DFT results

At the DFT (PBEsol) level, the (110) surface of Heusler ErAg2In (9.7 Å film) shows a mean NN distance of 2.923 angstrom, a slab thickness between the outermost nuclei of 7.890 angstrom and a smallest interatomic separation of 2.892 angstrom.
At the DFT (PBEsol) level, zircon-type ScAsO4 [I41/amd] shows an incompressibility of 156 GPa.
According to BEEF-vdW, the (100) surface of SrMg2InSn [I4mm] (9.3 Å film) (remark: doubtful: the k-mesh, or the interpolation on it, may be too coarse) has an E_vac − EF of 3.66 eV.
According to PBEsol+DMFT, CaV2O4 [I4_1/amd] has a max. long-lived d moment (PM state) of 1.952 μB and a maximum equal-time d-shell moment of 2.146 μB.
According to HSE06 hybrid DFT, the (0001) surface of CdSb2 [P-3m1] (11.0 Å film) (remark: doubtful: it includes the strain energy of another functional's geometry) has a specific surface energy of 0.89 J/m^2.
At the DFT (PBEsol) level, Na2TiF6 [P-31m] shows a calculated band gap Eg of 4.95 eV.
At the HSE06 hybrid DFT level, Tl3TaS3Se [R3m] shows a calculated largest gap near EF of 2.920 eV and a calculated ε(lowest unoccupied) − ε(highest occupied) of 2.920 eV.
According to MS-B86bl, the (101) surface of BaMgBiH [P4/nmm] (8.4 Å film) has an EA of 2.96 eV.
At the r2SCAN meta-GGA level, the (11-20) surface of K4CdBi2 [R-3m] (12.2 Å film) shows an ionization energy of 3.08 eV.
At the r²SCAN+rVV10 level, ordered Hf0.5Zr0.5GeO4 [P-1] (remark: doubtful: it includes the strain energy of another functional's geometry) shows an excess enthalpy over a mechanical mixture of P21/c ZrGeO4 and P21/c HfGeO4 of 0.734 meV/atom.
According to r²SCAN+SOC, the (10-10) surface of TaReSi [P-62m] (11.8 Å film) has an E_vac − EF of 4.65 eV.
According to HSE06 hybrid DFT, the B_C defect in BeCN2 [I-4m2] (1 in 9) (remark: doubtful: it includes the strain energy of another functional's geometry) has an energy of substitution of 1.32 eV.
At the vdW-DF3-opt2 level, Ba2Au2SnAs [P-6m2] (remark: doubtful) shows a N(E) within ~0.4 eV of EF of 0.467 states/eV per atom.
According to HSE06 hybrid DFT, the (100) surface of SrCo2Ga5 [Immm] (5.9 Å film) has a N(E) within ~0.2 eV of EF of 0.370 states/eV per atom.
According to SCAN+rVV10, the neutral Se_Pt defect (site 1 of 5) in ordered PtS0.2Se1.6Te0.2 [P3m1] (45-atom cell) has a N(E) within ~0.4 eV of EF of 0.219 states/eV per atom.
At the HSE06 hybrid DFT level, the (100) surface of AuCu2In4 [C2/m] (10.7 Å film) shows a calculated band gap Eg of 0.00 eV.
According to MACE-MPA-0 (machine-learned potential), V5W3 [Cmmm] has an incompressibility of 253 GPa.
At the PET-OMat-S+D3(BJ) (machine-learned potential) level, ilmenite-type CuVO3 [R-3] shows an average volume per atom of 10.0 A^3/atom.
At the HSE12 level, Rb9BaCu2Sb4 [Cm] (close pair) (remark: doubtful: the moment doesn't fit the electron count, so bands are partly filled on this k-mesh) shows a calculated largest gap near EF of 1.452 eV, a calculated ε(lowest unoccupied) − ε(highest occupied) of 0.000 eV, a total spin magnetic moment of the cell of 1.5 μB and a maximum spin magnetic moment on a single atom of 0.280 μB.
At the r²SCAN+rVV10 level, the (110) surface of M-YTaO4 [C2/c] (9.5 Å film) shows an EA of 1.09 eV.
At the r2SCAN meta-GGA level, YMgZn11 [P1] (close pair) shows a N(E) within ~0.4 eV of EF of 0.227 states/eV per atom.
According to HSE06 hybrid DFT, the Ba_Hf defect in hafnon (HfSiO4) (1 in 8) has a calculated largest gap near EF of 5.830 eV, a calculated ε(lowest unoccupied) − ε(highest occupied) of 0.682 eV, a total spin magnetic moment of the cell of 2 μB and a maximum spin magnetic moment on a single atom of 0.232 μB. As measured, undoped HfSiO4 (amorphous) has a band gap of 6.0 eV.
According to r2SCAN meta-GGA, MgCd3Zn2Te3Se3 [Cm] has a hole effective mass (harmonic mean over directions) of 0.331 mₑ and an excess enthalpy over a mechanical mixture of Cm MgCd3Zn2Se6 and Cm MgCd3Zn2Te6 of 14.88 meV/atom.
According to r²SCAN+D4, In2BiTe [Cmcm] has a N(E) within ~0.2 eV of EF of 0.283 states/eV per atom.
At the PET-OMat-S (machine-learned potential) level, the (001) surface of Cr3Co [Cmcm] (4.0 Å film) shows a specific surface energy of 2.73 J/m^2.
At the HISS level, the (010) surface of Li3Tl2Br5 [C2/m] (8.3 Å film) shows a calculated Eg^dir of 4.822 eV.
According to PBEsol+D3(BJ), the neutral As_Al defect (next to 6 As) in ordered AlP0.5As0.5 [R-3m] (32-atom cell) has a N(E) within ~0.4 eV of EF of 0.316 states/eV per atom.
At the r2SCAN meta-GGA level, Ti10ZnSb5 [C2] shows a cell length a of 11.72 angstrom, a b of 10.47 angstrom and a cell length c of 5.259 angstrom.
At the r2SCAN meta-GGA level, Sc2AlN3 [C2/m] shows a Debye temperature derived from elastic moduli of 923.7 K.
According to r2SCAN meta-GGA, the (11-20) surface of Zr4SnC2Sb [P-6m2] (5.1 Å film) has a specific surface energy of 1.81 J/m^2.
According to HSE06 hybrid DFT, ordered CdS0.5Se0.5 [Pmmn] has a calculated band gap Eg of 0.63 eV.
At the r2SCAN meta-GGA level, Pd substituting for Cu in NbMo4Pt2Cu [P-4m2] (1 in 4) shows a N(E) within ~0.4 eV of EF of 0.752 states/eV per atom.